First-principles data

LAK on r²SCAN geometries gives a Ga atom (bonded to 5 O at 1.90 to 1.98 Å) in a-In–Ga–Zn–O with cation ratio In:Ga:Zn = 1:3:6 (defect-free, melt-quenched sample 6) (remark: such values missed their lab check; a learned potential made the glass) a quadrupole interaction constant C_Q of the ⁷¹Ga nucleus of 7.5 MHz.
r²SCAN predicts that a Ga atom (with a share of the trapped electrons; neighbours O at 1.88, 1.88 and 2.07 Å; nearest metal In at 2.72 Å; 1.45 Å from the defect) at an O vacancy (charge 0; the missing O was bonded to 2 In and 1 Ga; nearest metals Ga at 1.5 Å, In at 2.4 Å, In at 2.5 Å, Zn at 2.9 Å and Ga at 2.9 Å) in a-In–Ga–Zn–O with cation ratio In:Ga:Zn = 2:3:1 (remark: such values missed their lab check; a learned potential made the glass) has a quadrupole interaction constant C_Q of the ⁷¹Ga nucleus of 22.6 MHz and an electric-field-gradient (EFG) asymmetry η of 0.11.
r²SCAN with semicore states predicts that a Ga atom (bonded to 4 O at 1.79 to 1.91 Å) in a-In–Ga–Zn–O with cation ratio In:Ga:Zn = 1:4:1 (defect-free, melt-quenched sample 5) (remark: such values missed their lab check; a learned potential made the glass) has a quadrupole interaction constant C_Q of the ⁷¹Ga nucleus of -21.3 MHz.
HSE06 on r²SCAN geometries predicts that a Ga atom (bonded to 4 O; 2.23 Å from the defect) at interstitial H (charge -1; as H on metal; nearest metals Ga at 1.5 Å, Ga at 2.2 Å, Ga at 2.6 Å, Ga at 3.2 Å and Ga at 3.3 Å) in amorphous In-Ga oxide (In:Ga = 1:5) (remark: such values missed their lab check; a learned potential made the glass; usually not the lowest form at this charge) has a quadrupole interaction constant C_Q of the ⁷¹Ga nucleus of -17.4 MHz.
HSE06 on r²SCAN geometries gives a Ga atom (bonded to 4 O; 3.88 Å from the defect) at an O vacancy with one H 2.6 Å away (charge -1; as H on metal; the missing O was bonded to 2 In and 2 Zn; the metals nearest to the vacant site are In at 1.6 Å, In at 1.9 Å, Zn at 2.6 Å, Zn at 2.7 Å and Zn at 2.9 Å) in a-In–Ga–Zn–O with cation ratio In:Ga:Zn = 5:1:6 (remark: such values missed their lab check; a learned potential made the glass; it may ionize in a larger cell; metals trap two of the electrons, and in HSE06 such forms are almost never as stable as charge +1) a quadrupole interaction constant C_Q of the ⁷¹Ga nucleus of 21.3 MHz.
r²SCAN predicts that a Ga atom (bonded to 6 O; to 5 O without the defect; 2.32 Å from the defect) at interstitial H (charge -1; as a hydroxyl; nearest metals Ga at 2.3 Å, In at 2.6 Å, In at 2.7 Å, Ga at 2.7 Å and Ga at 2.7 Å) in amorphous In-Ga mixed oxide with a molar In-to-Ga ratio of 1:1 (remark: such values missed their lab check; a learned potential made the glass; metals trap two of the electrons, and in HSE06 such forms are almost never as stable as charge +1; includes a lasting rearrangement of the glass; the sign means little, as η is near 1) has a quadrupole interaction constant C_Q of the ⁷¹Ga nucleus of 12.4 MHz and an electric-field-gradient (EFG) asymmetry η of 0.94.
r²SCAN with semicore states predicts that a Ga atom (bonded to 5 O at 1.87 to 2.34 Å) in amorphous In-Ga mixed oxide with a molar In-to-Ga ratio of 1:2 (defect-free, melt-quenched sample 5) (remark: such values missed their lab check; a learned potential made the glass) has a quadrupole interaction constant C_Q of the ⁷¹Ga nucleus of -14.2 MHz.
LAK on r²SCAN geometries predicts that a Ga atom (bonded to 5 O; to 6 O without the defect; 3.96 Å from the defect) at an O vacancy (charge 0; the missing O was bonded to 2 Ga and 1 Zn; nearest metals Zn at 1.6 Å, Ga at 1.7 Å, Ga at 1.7 Å, Ga at 3.2 Å and Ga at 3.7 Å) in amorphous Ga-Zn oxide (Ga:Zn = 5:1) (remark: such values missed their lab check; a learned potential made the glass) has a quadrupole interaction constant C_Q of the ⁷¹Ga nucleus of -20.4 MHz.
LAK on r²SCAN geometries predicts that a Ga atom (bonded to 4 O; to 5 O without the defect; 3.86 Å from the defect) at an O vacancy holding two H (charge +2; as one H on metal and a hydroxyl; the missing O was bonded to 3 Ga; nearest metals Ga at 1.9 Å, Ga at 2.3 Å, Ga at 2.5 Å, Ga at 2.7 Å and Ga at 2.9 Å) in Ga₂O₃ in the amorphous phase (remark: such values missed their lab check; a learned potential made the glass) has a quadrupole interaction constant C_Q of the ⁷¹Ga nucleus of 16.0 MHz.
r²SCAN gives a Ga atom (bonded to 4 O; to 5 O without the defect; 2.46 Å from the defect) at an O vacancy with one H 4.3 Å away (charge +1; as H on metal; the missing O was bonded to 3 Ga and 1 Zn; the metals nearest to the vacant site are Ga at 2.1 Å, Zn at 2.2 Å, Ga at 2.4 Å, Ga at 2.5 Å and Ga at 3.1 Å) in InGaZnO₄ (amorphous, low density, 5.53 g/cm³) (remark: such values missed their lab check; a learned potential made the glass; the structure isn't a minimum in HSE06) a quadrupole interaction constant C_Q of the ⁷¹Ga nucleus of 12.4 MHz and an electric-field-gradient (EFG) asymmetry η of 0.40.
LAK on r²SCAN geometries gives a Ga atom (neighbours O at 1.84, 1.92, 2.00 and 2.02 Å; H at 1.75 Å; nearest metal In at 3.04 Å; 1.75 Å from the defect) at an O vacancy holding one H (charge +1; as H on metal; the missing O was bonded to 2 In and 1 Ga; nearest metals Ga at 1.8 Å, In at 2.2 Å, In at 2.3 Å, In at 3.6 Å and Ga at 3.7 Å) in amorphous In-Ga-Zn oxide (In:Ga:Zn = 3:2:1) (remark: such values missed their lab check; a learned potential made the glass) a quadrupole interaction constant C_Q of the ⁷¹Ga nucleus of -13.9 MHz and an electric-field-gradient (EFG) asymmetry η of 0.71.
r²SCAN gives a Ga atom (bonded to 4 O; 3.33 Å from the defect) at an O vacancy holding two H (charge +2; as one H on metal and a hydroxyl; the missing O was bonded to 2 Ga and 1 Zn; nearest metals Ga at 1.8 Å, Ga at 1.9 Å, Zn at 3.2 Å, Ga at 3.4 Å and Ga at 3.5 Å) in amorphous Ga-Zn mixed oxide with a molar Ga-to-Zn ratio of 2:1 (remark: such values missed their lab check; a learned potential made the glass; the sign means little, as η is near 1) a quadrupole interaction constant C_Q of the ⁷¹Ga nucleus of 11.9 MHz and an electric-field-gradient (EFG) asymmetry η of 0.96.
LAK on r²SCAN geometries predicts that a Ga atom (bonded to 4 O; 3.46 Å from the defect) at an O vacancy holding two H (charge +2; as one H on metal and a hydroxyl; the missing O was bonded to 2 Ga and 1 Zn; nearest metals Ga at 1.5 Å, Zn at 2.4 Å, Ga at 2.5 Å, Zn at 3.1 Å and Zn at 3.3 Å) in amorphous Ga-Zn mixed oxide with a molar Ga-to-Zn ratio of 1:1 (remark: such values missed their lab check; a learned potential made the glass) has a quadrupole interaction constant C_Q of the ⁷¹Ga nucleus of -13.1 MHz.
LAK on r²SCAN geometries predicts that a Ga atom (bonded to 4 O at 1.81 to 1.86 Å) in a-In–Ga–Zn–O with cation ratio In:Ga:Zn = 2:1:3 (defect-free, melt-quenched sample 7) (remark: such values missed their lab check; a learned potential made the glass) has a quadrupole interaction constant C_Q of the ⁷¹Ga nucleus of 9.8 MHz.
r²SCAN with semicore states gives a Ga atom (bonded to 4 O at 1.83 to 1.99 Å) in a-In–Ga–Zn–O with cation ratio In:Ga:Zn = 3:1:1 (defect-free, melt-quenched sample 7) (remark: such values missed their lab check; a learned potential made the glass) a quadrupole interaction constant C_Q of the ⁷¹Ga nucleus of 21.6 MHz.
LAK on r²SCAN geometries gives a Ga atom (bonded to 4 O; 3.96 Å from the defect) at an O vacancy (charge 0; the missing O was bonded to 2 In and 1 Zn; nearest metals In at 1.7 Å, In at 1.9 Å, Zn at 2.0 Å, Zn at 2.9 Å and Ga at 3.6 Å) in a-In–Ga–Zn–O with cation ratio In:Ga:Zn = 2:1:2 (remark: such values missed their lab check; a learned potential made the glass) a quadrupole interaction constant C_Q of the ⁷¹Ga nucleus of -16.4 MHz.